| compound | space group | method | formation energy from the elements [eV/atom] |
|---|---|---|---|
| hcp Zn | - | DFT-r2SCAN | 0.0 |
| GeTeS | P21/c | r²SCAN+D4 | -0.2 |
| ordered Cu2Sn0.5Ge0.5 | P-6m2 | DFT-r2SCAN | 0.2 |
| PdNb2O6 | C2/c | r²SCAN+U | -2.3 |
| BaMg3TiN4 | Cm | r²SCANh | -1.2 |
| ordered Ba0.8Sr0.2O | I4/m | DFT-r2SCAN | -2.8 |
| Ag2SnTe2S | Cmc21 | DFT-r2SCAN | -0.2 |
| Cu2HgGeSe3S | Cm | DFT-r2SCAN | -0.3 |
| Li2HgBi | F-43m | r²SCAN+rVV10 | -0.2 |
| Rb4P2Se9 | C2/c | r²SCAN+rVV10 | -0.8 |
| Ga2Ge2O7 | C2/c | DFT-HSE06 | -1.8 |
| ScAsO4 | I41/a | DFT-r2SCAN | -2.5 |